Calculated properties

| formula | symmetry | case | functional | remark | smallest direct quasiparticle gap from G0W0 on top of r2SCAN [eV] | Eg,dir − Eg (G0W0 on r2SCAN) [eV] | observed |
|---|---|---|---|---|---|---|---|
| 10H-SiC | P3m1 | start: r²SCAN | G₀W₀@r²SCAN | - | 4.50 | 1.22 | SiC (cubic, F-43m): smallest direct gap = 6.0 eV (300 K) |
| Sr2BaO3 | P-3m1 | start: r²SCAN | G₀W₀@r²SCAN | - | 4.85 | 0.00 | - |
| SnCa3Se4 | P4/mmm | start: r²SCAN | G₀W₀@r²SCAN | - | 0.93 | 0.02 | - |
| CdSiN2 | Pna21 | start: r²SCAN | G₀W₀@r²SCAN | - | 3.64 | 0.55 | - |
| As2Te2S | R-3m | start: r²SCAN | G₀W₀@r²SCAN | - | 0.75 | 0.00 | - |
| AgLa3SiS7 | P63 | start: r²SCAN | G₀W₀@r²SCAN | - | 3.24 | 0.16 | - |
| Hf4NdLa3O14 | R-3m | - | G₀W₀@r²SCAN | 4f levels left out | 6.38 | 0.01 | - |
| Sc3YO6 | Ia-3 | start: r²SCAN | G₀W₀@r²SCAN | - | 6.31 | 0.06 | - |
| Hg2MgS3 | Imm2 | start: r²SCAN | G₀W₀@r²SCAN | - | 1.73 | 0.00 | - |
| ZnCdGe2P4 | I-4 | start: r²SCAN | G₀W₀@r²SCAN | - | 1.89 | 0.01 | - |
| SnCd2SiAs4 | I-4 | start: r²SCAN | G₀W₀@r²SCAN | - | 0.90 | 0.00 | - |
| VO5As | P21/c | start: r²SCAN | G₀W₀@r²SCAN | - | 4.41 | 0.02 | - |
| Al5As3Se3 | Pmm2 | start: r²SCAN | G₀W₀@r²SCAN | - | 2.66 | 0.00 | - |
| Ag2S | Cmcm | start: r²SCAN | G₀W₀@r²SCAN | - | 1.96 | 0.02 | Ag2S (P21/c): band gap = 1.06 eV |
| KBS2 | R-3c | start: r²SCAN | G₀W₀@r²SCAN | - | 4.97 | 0.00 | - |
| Be2Ge2As3P | C2 | start: r²SCAN | G₀W₀@r²SCAN | - | 1.87 | 0.37 | - |